DFT results

Within HSE06 ΔSCF on r2SCAN+rVV10 geometries, a surface Hf atom (bonded to 6 O, and to N of the adsorbate; 1.6 Å below the adsorbate-free surface's top heavy atom) beside intact adsorbed imidazole on hydroxylated (1̄11) face of monoclinic-phase HfO₂ bearing 2.3 terminal and 2.3 bridging OH groups per square nanometer (0.76 nm⁻² coverage) (remark: its lab check passed, but had no case like this; its calibration, in a metal, may not carry over; less sure for a transition metal in a compound) is found to have a Hf 4f7/2 binding energy (referenced to the vacuum level of the adsorbate-free surface, calibrated to one measured line) of 21.50 eV.